{"compound": "vacant Al site close to the coherent, pseudomorphic Al0.25Ga0.75N/GaN(0001) interface", "system": "Ga-polar (0001) GaN/Al0.25Ga0.75N interface 1, 4.2 Å into the Al0.25Ga0.75N, site with 4 N bonds", "method": "HSE06", "remark": "one site in one model; the defect moves or rebonds away from this site; this method missed its lab check", "effective correlation energy U (negative for negative-U behavior), charge state +3 [eV]": 0.81}
{"compound": "As at the Ga site near the In0.5Ga0.5As(110) interface with Al2O3 on top", "system": "at 0.9 Å into In0.5Ga0.5As off interface 2, the In0.5Ga0.5As (110) lower face bordering Al2O3, with bonds to 3 As and 1 O", "method": "r2SCAN", "remark": "one site in one model; includes a wider rearrangement of the stack; not converged with the cell's size; the same calculation in HSE06 missed its lab check", "effective correlation energy U (negative for negative-U behavior), charge state -1 [eV]": 0.69}
{"compound": "Ge vacancy near the interface of coherently strained Si0.5Ge0.5 on a Si(001) substrate", "system": "depth 2.1 Å in Si0.5Ge0.5 from interface 1, 4 Si nearest neighbours", "method": "HISS", "remark": "one site in one model; a nearby site is lower; a lower state of another sort isn't counted; not converged with the cell's size; the same calculation in HSE06 missed its lab check", "effective correlation energy U (negative for negative-U behavior), charge state -1 [eV]": 0.15}
{"compound": "V_O close to the interface of SiO2 with unstrained Si0.25Ge0.75(001)", "system": "z = 3.1 Å into a-SiO2 (z = 0 at interface 1), bonding neighbors: 2 Si", "method": "HISS", "remark": "one site in one model; not converged with the cell's size; the same calculation in HSE06 missed its lab check", "effective correlation energy U (negative for negative-U behavior), charge state +1 [eV]": -1.94}
{"compound": "an Al vacancy near the interface of pseudomorphic Al0.5Ga0.5N on GaN(0001)", "system": "3.5 Å into the Al0.5Ga0.5N from interface 2, the N face, (000-1), of GaN against Al0.5Ga0.5N, at a site bonded to 4 N", "method": "r2SCAN", "remark": "one site in one model; the defect moves or rebonds away from this site; not converged with the cell's size; the same calculation in HSE06 missed its lab check", "effective correlation energy U (negative for negative-U behavior), charge state +3 [eV]": 0.93}
{"compound": "O vacancy near the a-Al2O3/ZnO(11-20) interface", "system": "0.6 Å into ZnO from interface 2, local environment 1 Al + 3 Zn", "method": "TASK", "remark": "one site in one model; the same calculation in HSE06 missed its lab check", "effective correlation energy U (negative for negative-U behavior), charge state +1 [eV]": -0.70}
{"compound": "interstitial O in amorphous InGaZnO4 of low density (5.24 g/cm³)", "system": "at a site where it rests at charge 0 as a peroxide ion, with O bonded to Ga at 1.93 Å, Zn at 2.25 Å, In at 2.48 Å, and O bonded to Zn at 2.11 Å, In at 2.15 Å, Zn at 2.38 Å", "method": "HSE06", "remark": "a learned potential made the glass; not checked against measurements, and a related check on crystals missed; a single hole may be bound too weakly; one site in one model; includes a lasting rearrangement of the glass; a lower form of another sort isn't counted", "correlation energy U including structural relaxation [eV]": -0.92}
{"compound": "oxygen interstitial (O_i) in amorphous In-Zn oxide with In:Zn = 1:5", "system": "site that relaxes to a peroxide ion in charge state 0, with one O bonded to two In at 2.16 and 2.21 Å and the second O to two Zn at 1.97 and 2.00 Å", "method": "r2SCAN", "remark": "a learned potential made the glass; not checked against measurements, and a related check on crystals missed; a single hole may be bound too weakly; one site in one model; includes a lasting rearrangement of the glass; a lower form of another sort isn't counted", "correlation energy U including structural relaxation [eV]": -0.16}